We ran LDA on r2SCAN+rVV10 geometries on an unsupported (111) nanosheet comprising 6 cationic layers of m-ZrO2 (P21/c) (2 Zr replaced by La in the middle of the film, with 1 O vacancy, per 49 Å² cell, no adsorbates) (remark: not checked against measurements) and found that its energy of solution of lanthanum from hexagonal La2O3, forming monoclinic ZrO2 is 0.787 eV per La and its abs. change in face-to-face E_vac offset (doped vs. undoped) is 0.42 eV.
We ran PBE0-D3(BJ) on gaseous CrCp2 (remark: a ground state's spin is unsure) and found that its dipole moment is 0.40 D.
We ran rev-vdW-DF2 on SiH3SiH2 adsorbed on Co/Si-terminated CoSi(100) precovered with 3.2 Me-amd per nm² (1.56 nm² cell, Me-amd: N,N'-dimethylacetamidinate) (remark: the layer has a lower arrangement that the search missed) and found that its shortest Si-Co distance (adsorbate Si, surface Co) is 2.25 Å, its shortest bond between an Si atom of the adsorbate and an Si atom of the surface is 2.70 Å, its shortest H-Co distance (adsorbate H, surface Co) is 1.54 Å, its maximum Si–H bond distance in the adsorbate is 1.80 Å and its Si–Si bond length in the adsorbate is 2.37 Å.
We ran GGA-PBEsol on a single Au adatom at a square-microfacet (A-type) step on the Hf(0001) surface (remark: the same calculation in r2SCAN+rVV10 missed its lab check on barriers) and found that its migration barrier on the upper terrace, by hopping is 0.253 eV, its edge-diffusion activation barrier at the lower step edge (hop mechanism) is 0.471 eV, its hopping barrier for interlayer transport down the step, measured from the upper-edge site is 0.542 eV, its Schwoebel barrier for hopping over the step edge (descent saddle less terrace saddle) is 0.491 eV, its activation energy for step descent via the exchange mechanism, starting at the upper edge is 0.785 eV and its Schwoebel barrier for exchange at the step edge (descent saddle less terrace saddle) is 0.734 eV.
When the TiF3-NH2 + H3PO4 reaction in water (Ti–N cleavage, cluster model of an oxidized Ti nitride surface) (3 additional explicit water molecules, 1 M etchant, pathway in which the metal first binds the incoming group) is calculated with ωB97M-V/SMD//B3LYP-D4 (remark: this method missed its lab check; the change with temperature is unreliable; the metal has fewer neighbors than in many solids, so may react far more easily than its film; the metal may hold too few waters; ωB97M-V's barriers on metals are below measured ones), the largest free energy barrier at 80 °C measured from the reactants or any preceding minimum is 51.2 kJ/mol, the log10 of the per-bond transition state theory rate in s⁻¹ at 80 °C in 1 M etchant is 5.3, the largest free energy barrier at 160 °C measured from the reactants or any preceding minimum is 52.3 kJ/mol and the log10 of the per-bond transition state theory rate in s⁻¹ at 160 °C in 1 M etchant is 6.7.
When a Ti-for-Hf substitution adjacent to a P-for-Si substitution in zircon-type hafnium(IV) silicate (charge -3, spin 1, about C1 symmetry, nucleus: O with 1 P at 1.56 Å and 1 Hf at 2.05 Å, 2.83 Å from the atom with the most spin) is calculated with PBEsol on HSE06 geometries, the ¹⁷O isotropic hyperfine coupling constant is -15.1 MHz, the A_dip(¹⁷O) (A∥ = A_iso + 2A_dip) is -2.24 MHz, the oxygen-17 quadrupole coupling constant (QCC) is -5.42 MHz and the Voronoi atomic spin population ρ is 0.039 electrons.
When a Pd-for-Nb substitution in ferroelectric lithium metaniobate (R3c) is calculated with HSE06 (remark: less sure for a partly filled d or f shell; the host's gap is unsure), the transition level (+4/0) above Ev is 1.37 eV, the transition level (+4/0) below Ec is 3.76 eV, the acceptor level (0/-1) above Ev is 1.41 eV, the acceptor level (0/-1) below Ec is 3.72 eV, the transition level (-3/-4) above Ev is 4.52 eV and the transition level (-3/-4) below Ec is 0.61 eV.
We ran r2SCAN with half a core hole on an O atom (neighbours In at 2.04 Å (which has 5 O), In at 2.10 Å (5 O), In at 2.10 Å (5 O); 3.03 Å from the defect) at an O vacancy (charge +2; the missing O was bonded to 4 In and 1 Zn; nearest metals Zn at 2.3 Å, In at 2.4 Å, In at 2.4 Å, In at 2.5 Å and In at 2.8 Å) in amorphous In-Zn mixed oxide with a molar In-to-Zn ratio of 2:1 (broadened by 1 eV, energy scale aligned to the experimental peak of ZnO) (remark: not checked against measurements; a learned potential made the glass; includes a lasting rearrangement of the glass) and found that its X-ray absorption cross-section σ at O K-edge peak 1 of 3 is 1.18 Mb, its O K-edge XAS intensity at the top of peak 2 of 3 (as a cross section) is 0.70 Mb and its O K-edge NEXAFS cross section at the 3rd of 3 maxima is 0.95 Mb.
When a single Hf adatom on the Ag(100) surface is calculated with transition-state theory on RPBE with r2SCAN+rVV10's prefactor (remark: the same calculation in r2SCAN+rVV10 missed its lab check on barriers), the adatom hop rate per path along the easy diffusion direction at 25 °C is 32 s⁻¹, the adatom hop rate per path along the easy diffusion direction at 100 °C is 4700 s⁻¹, the adatom hop rate per path along the easy diffusion direction at 250 °C is 1.4e+06 s⁻¹ and the adatom hop rate per path along the easy diffusion direction at 400 °C is 3.3e+07 s⁻¹.
We ran r2SCAN ΔSCF on a Ti atom (bonded to 5 N at 2.03 to 2.12 Å and 1 O at 2.21 Å; bonded to the added O; 4.2 Å into the electrode from the electrode's outer plane) at O on N's site (4.2 Å into the electrode from the electrode's outer plane) in a stack of TiN(001)/a-HfO2/TiN(001) MIM structure (remark: atoms' shifts narrowly missed their lab check; one small model of the interface; the stack has a lower, rebuilt form) and found that its Ti 2p3/2 CEBE (zero at EF, scale calibrated to one measured line) is 455.11 eV and its Ti 2p core-level shift relative to the mean binding energy inside the defect-free electrode is -0.07 eV.
When the MoO2Cl adsorbate on the silicon-terminated (110) face of Mo3Si already covered by 17.7 additional silicon atoms per square nanometer (lateral cell area: 1.35 nm²) is calculated with r2SCAN+rVV10//rev-vdW-DF2 (remark: the same calculation in rev-vdW-DF2 missed its lab check on clean surfaces; the search may have missed a lower arrangement of the layer), the chemisorption or physisorption energy (negative if bound) is -4.09 eV.
When the aqueous cleavage of the Zr-O bond of ZrF3-OZr(OH)3 (a cluster model of ZrO2) by HF (3 further explicit waters, etchant at 1 mol/L, a path on which the metal first binds the new group) is calculated with ωB97M-V/SMD//B3LYP-D4 (remark: this method missed its lab check; includes the metal's uptake of water; the metal may hold too few waters; forms with a further bridge, which can be much lower, were left out), the free energy of TS1 (Zr–F formation with H transfer) relative to the isolated reactants at 25 °C is -73.1 kJ/mol, the free-energy difference at 25 °C (first intermediate, with the bond intact and a non-water entering group attached to the metal, minus separated reactants) is -146.3 kJ/mol, the ΔG‡ of TS2 (2 H transfers) measured from the separated reactants at 25 °C is -78.8 kJ/mol, the G(INT2) − G(separated reactants) at 25 °C (bond intact, new non-aqua ligand on the metal) is -150.7 kJ/mol and the Gibbs energy ΔG of the Zr–O bond-breaking transition state TS3 at 25 °C referenced to infinitely separated reactants is -93.7 kJ/mol.
When a Si dangling bond (backed by three Si, a centre of the Pb family) (charge 0; spin moment 1 μB; 1.6 Å into the Si from the interface; nearest its centre are Si at 0.0 Å, Si at 2.3 Å and Si at 2.3 Å) in a stack of SiO2 on (111) silicon (model 2) is calculated with PBEsol on HSE06 geometries (remark: atoms' shifts narrowly missed their lab check; one small model of the interface), the initial-state Si 2p XPS shift produced by the defect at a single atomic site 0.0 Å from its center is 0.16 eV, the initial-state contribution to the defect-induced Si 2p binding-energy shift ΔEB, averaged over 3 atoms at a distance of 2.3 Å from the defect center is 0.03 eV, the initial-state contribution to the defect-induced Si 2p binding-energy shift ΔEB, averaged over 4 atoms at a distance of 3.7 Å from the defect center is 0.01 eV, the initial-state O 1s XPS shift produced by the defect at a single atomic site 3.7 Å from its center is 0.00 eV, the initial-state O 1s XPS shift produced by the defect at a single atomic site 3.8 Å from its center is 0.00 eV and the initial-state contribution to the defect-induced Si 2p binding-energy shift ΔEB, averaged over 2 atoms at a distance of 3.8 Å from the defect center is 0.01 eV.
When a vacant O site adjacent to a F-for-O substitution in cubic yttrium sesquioxide (Ia-3) (in the lowest-energy configuration along its migration path) is calculated with r²SCAN (remark: the pair may not be bound; a rival form or path lies close; an unsure charge correction; not checked against measurements), the Ω_rel for q = +3 with EF at the valence-band maximum is 5.2 Å3 and the relaxation volume in charge state +3 with the Fermi level at the conduction band minimum is 18.2 Å3.
When an Os-for-Ga substitution in cubic gallium monophosphide (charge 0, spin 1/2, about C3v symmetry, nucleus: P with 4 Ga at 2.36 Å, 5.88 Å from the atom with the most spin, mean of 3 alike) is calculated with DD-PBE0 on HSE06 geometries, the Voronoi atomic spin population ρ is 0.012 electrons.
We ran r2SCAN+rVV10 on the reaction O-AlEt2* + H2 → O-AlHEt* + C2H6 (co-reactant's ligand exchange; following O-H* + AlEt3 → O-AlEt2* + C2H6; the grafted Al is bonded to one O and one OH of the surface) on α-cristobalite SiO2(101) surface with 4.9 single silanol groups/nm² (lateral cell size 1.63 nm²) (remark: this method missed its lab check on barriers) and found that its intrinsic activation energy (adsorbed state to transition state) is 1.56 eV, its TS energy relative to isolated reactants is 1.49 eV and its ΔE‡_rev (adsorbed products → TS) is 1.36 eV.